[r²SCAN + SOC] C3H8ClNO2 (space group P21/c): r2SCAN band gap with spin-orbit coupling = 4.88 eV
[r²SCAN + SOC] Ti3Au4Sn4 (space group I-42m): r2SCAN band gap with spin-orbit coupling = 0.41 eV
[r²SCAN + SOC] Cd3Na2Cl8 (space group C2/m): r2SCAN band gap with spin-orbit coupling = 4.33 eV
[r²SCAN + SOC] SnBa3Te4 (space group P4/mmm): r2SCAN band gap with spin-orbit coupling = 1.03 eV
[r²SCAN + SOC] HgK2Rb2P2 (space group R-3m): r2SCAN band gap with spin-orbit coupling = 1.18 eV
[r²SCAN + SOC] Sr2NI (strontium nitride iodide) (space group P6_3/mmc): r2SCAN band gap with spin-orbit coupling = 2.33 eV
[r²SCAN + SOC] K8Br5Cl3 (space group R-3m): r2SCAN band gap with spin-orbit coupling = 5.11 eV
[r²SCAN + SOC] UPbBa2S6 (space group C2/m): r2SCAN band gap with spin-orbit coupling = 0.55 eV
[r²SCAN + SOC] Na2CaMgBi2 (space group Pmc21): r2SCAN band gap with spin-orbit coupling = 0.19 eV
[r²SCAN + SOC] Hg2K3SbO6 (space group C2/m): r2SCAN band gap with spin-orbit coupling = 1.83 eV
[r²SCAN + SOC] CuBSeS (space group Cc): r2SCAN band gap with spin-orbit coupling = 1.64 eV
[r²SCAN + SOC] HgLi2GeSe4 (space group I-42m): r2SCAN band gap with spin-orbit coupling = 1.30 eV [experiment: HgLi2GeSe4 (orthorhombic, Pmn21): band gap = 2.27 eV]